Calculated properties

Formula	Symmetry	System	Functional	Remark	Result
adsorbate-free Mo(110) surface	-	ordered monolayer of the thiol C6H6S (R-SH → RS* + ½ H2, R = phenyl)	optB88-vdW on rev-vdW-DF2 geometries	not checked against measurements; a small difference, which magnifies errors; at one density or more, a ring has leant over, and binds through its carbons	ΔE per added molecule (3.58 → 4.09 molecules/nm², ΔE < 0 favorable) -2.0 eV
F-terminated α-Al2O3(0001) (10.2 F/nm²)	-	ligand transfer F* + AlCl(CH3)2 → CH3* + AlFCl(CH3), which hands CH3 to a top Al atom (originally bonded to 2 O and 2 F; already with 1 CH3 in place of as many F), surface unit cell of 1.37 nm²	rev-vdW-DF2//r2SCAN+rVV10	not checked against measurements; the ligand ends on another atom; the starting surface has a lower form	energy of reaction between the separated reactants and the separated products -0.27 eV; desorption energy of the volatile product -0.14 eV
O vacancy near the interface of SiO2 on the polar faces of 4H-SiC	-	3.1 Å into the amorphous SiO2 from interface 1, the Si face, (0001), of 4H-SiC against SiO2, total charge 0, reaction: Si-Si + NH3 → Si-NH2 + H-Si	HISS	one path at one site in one model; the bonds that change differ from those named; an end point may not be fully relaxed; the reactants have a lower arrangement; not checked against measurements	forward barrier height 1.15 eV
reaction Ru(C6H6)(chd)* → Ru(chd)* + C6H6* on Al/Ru-terminated RuAl(110)	-	chd: 1,3-cyclohexadiene	harmonic transition-state theory on RPBE//rev-vdW-DF2	the path may rise further; only an estimate, as no saddle converged; the reactant is unbound in this method, so this means little	lg(k_fwd/s⁻¹) at 200 °C -6.4; lg(k_fwd/s⁻¹) at 300 °C -3.3; lg(k_fwd/s⁻¹) at 400 °C -1.1
Ni growth on Ni(111) by thermal ALD, half-cycle A: NiCl2, half-cycle B: NH3	-	doses: 10 Pa for 2 s then 100 Pa for 10 s, with 5 s purges	a mean-field microkinetic model on r2SCAN+rVV10//rev-vdW-DF2 (worse than guessing on published processes)	this model missed its lab check; growth may be false or begin too cold, as the functionals may put it too far downhill; saturation is unsure, as dense layers rebuild the surface; self-limited growth, with solid NiCl2 favoured	net GPC (Ni, 300 °C) 0.28 atoms/nm²
SiOC(CF3)(CHC(CF3)(O))* → hfac* + Si* on the Rh(100) surface	-	hfac: hexafluoroacetylacetonate	optB88-vdW//rev-vdW-DF2	not checked against measurements	reaction energy with each species adsorbed separately -0.29 eV
interstitial H near the interfaces of the HfO2/SiO2 stack on Si(110)	-	1.8 Å into the amorphous SiO2 from interface 1, the upper (110) face of Si against SiO2, bonded to 1 O at charge +1, bonded to 1 Hf + 1 Si at charge -1	HSE	one site in one model	total spin moment in charge state +1 0.00 Bohr magnetons; length of the shortest bond formed by the H atom, with O, charge state +1 0.991 Å; IAO charge on the hydrogen atom (q = +1) 0.40 e
the fourth intermediate in the aqueous cleavage of the Si-O bond of Si(NH2)2(OH)-OSiH3 (a cluster model of silicon oxynitride) by HF with H3PO4	-	3 further explicit waters, etchant at 1 mol/L, its parts already together, associative path; at this point: adduct	B3LYP-D4/C-PCM	-	Si–O_LG distance (LG: leaving group) 1.775 Å; interatomic distance between Si and F in the new bond 1.716 Å; angle between the newly formed bond and the leaving-group bond 178 °
bare anatase TiO2(101)	-	Hf atom (bonded to 4 Cl, and to 3 O of the surface) of intact adsorbed HfCl4, coverage 0.86 per nm²	HSE06 ΔSCF on r2SCAN+rVV10 geometries	not checked against measurements; less sure for a transition metal in a compound	hafnium 4f7/2 core-electron binding energy shift (ΔCEBE) from Hf bonded to 4 Cl in gaseous HfCl4 -1.79 eV
monoclinic HfO2	P21/c	Lu on Hf's site next to Zr on Hf's site, charge +1, spin 1, about C1 symmetry, nucleus: Zr with 7 O at 2.07 to 2.18 Å, part of the defect, 3.69 Å from the atom with the most spin	HSE	the isotropic part lacks core polarization	anisotropic component (A∥ − A_iso)/2 of the ⁹¹Zr hyperfine tensor -0.39 MHz
Si-rich hydrogenated amorphous silicon nitride (a-SiN:H, 13 at.% H, Si52N56H16 supercell)	-	reaction Si-H + NH3 → Si-NH2 + H2 of one molecule with one Si-H bond, single site chosen for low TS energy, bond length: 1.49 Å, attacked Si coordination: 2 H + 2 N, leaving H coordination: 1 Si	r2SCAN on r2SCAN+rVV10 geometries	the same calculation in r2SCAN+rVV10 missed its lab check on reaction energies; the glass is a bond-switching model	ΔE_rxn (vs. free molecule + empty glass, by-product removed to the gas phase, negative = favourable) -0.56 eV
the aqueous cleavage of the Si-N bond of SiF3-N(SiH3)2 (a cluster model of silicon nitride) by HF	-	no further explicit waters, etchant at 1 mol/L, associative path	r2SCAN-D4/SMD//B3LYP-D4	this method missed its lab check; the change with temperature is unreliable; ωB97M-V's Si-N barriers are far below those from measured etch rates	decadic logarithm of the Eyring–Polanyi rate per bond in s⁻¹ at 80 °C with etchant at 1 mol dm⁻³ -0.7